Calculated properties

With optB88-vdW on rev-vdW-DF2 geometries, we obtain for an ordered monolayer of the amine C4H11N (R-NH2 → RNH2*, R = butyl) on bare Cu(111) (3.64 molecules per nm², 1 per cell) (remark: this kind of calculation missed its lab check; such changes were mostly too negative; noisy by about 0.05 eV) a work function difference (coated minus uncoated) of -2.37 eV.
With rev-vdW-DF2, we obtain for an ordered monolayer of the silanetriol C12H28O3Si (O-H* + R-Si(OH)3 → O-Si(OH)2R* + H2O, R = dodecyl) on (0001) face of α-quartz (SiO2) carrying 9.7 geminal silanol groups per square nanometre (coverage 3.25 molecules nm⁻², 2 per surface cell) (remark: this kind of calculation missed its lab check; such changes were mostly too negative; the silanes aren't cross-linked) a Φ_coated − Φ_uncoated (step in E_vac at zero band bending) of 0.32 eV.
Calculations on an ordered monolayer of the carboxylic acid C3H6O2 (R-COOH → RCOO* + ½ H2, R = ethyl) on bare Ru(0001) (5.29 molecules per nm², 1 per cell) with r2SCAN+rVV10 on rev-vdW-DF2 geometries (remark: this kind of calculation missed its lab check; such changes were mostly too negative) yield a work function difference (coated minus uncoated) of -1.82 eV.
With optB88-vdW on rev-vdW-DF2 geometries, we obtain for an ordered monolayer of the phosphonic acid C12H24F3O3P (R-PO(OH)2 → RPO3H* + H*, R = 12,12,12-trifluorododecyl, H* on a surface anion) on clean α-Al2O3(0001) surface (coverage 3.41 molecules nm⁻², 2 per surface cell) (remark: this kind of calculation missed its lab check; such changes were mostly too negative; protons moved, so the layer isn't quite the equation's product; includes a rearrangement of the surface) a Φ_coated − Φ_uncoated (step in E_vac at zero band bending) of 0.18 eV.
With optB88-vdW on rev-vdW-DF2 geometries, we obtain for an ordered monolayer of the alkyne C14H26 (R-C≡CH → RCC* + ½ H2, R = dodecyl) on bare Co(0001) surface (coverage 4.76 molecules nm⁻², 1 per surface cell) (remark: this kind of calculation missed its lab check; such changes were mostly too negative; noisy by about 0.05 eV) a work function difference (coated minus uncoated) of -1.34 eV.
With rev-vdW-DF2, we obtain for an ordered monolayer of the amine C6H7N (R-NH2 → RNH2*, R = phenyl) on clean anatase TiO2(101) surface (coverage 3.45 molecules nm⁻², 2 per surface cell) (remark: this kind of calculation missed its lab check; such changes were mostly too negative) a Φ_coated − Φ_uncoated (step in E_vac at zero band bending) of -1.76 eV.
With BEEF-vdW on rev-vdW-DF2 geometries, we obtain for an ordered monolayer of the phosphonic acid C2H7O3P (R-PO(OH)2 → RPO3H* + ½ H2, R = ethyl) on bare (100) surface of TiN (coverage 3.2 molecules nm⁻², 2 per surface cell) (remark: this kind of calculation missed its lab check; such changes were mostly too negative) a work function difference (coated minus uncoated) of 0.47 eV.
Calculations on an ordered monolayer of the thiol C12H10S (R-SH → RS* + H*, R = biphenyl-4-yl, H* on a surface anion) on clean monoclinic WO3(001) (coverage 1.84 molecules nm⁻², 1 per surface cell) with BEEF-vdW on rev-vdW-DF2 geometries (remark: this kind of calculation missed its lab check; such changes were mostly too negative; protons moved, so the layer isn't quite the equation's product) yield a Φ_coated − Φ_uncoated (step in E_vac at zero band bending) of -1.22 eV.